Computed values

rev-vdW-DF2 gives RuCp2 adsorbed on Ru(0001) precovered with 10.1 O per nm² (1.59 nm² cell) (remark: includes a transfer of charge that depends on the cell, and is probably overstated) a length of the longest Ru-C bond within the adsorbed species of 2.21 Å and a longest C–C bond in the adsorbed species of 1.44 Å.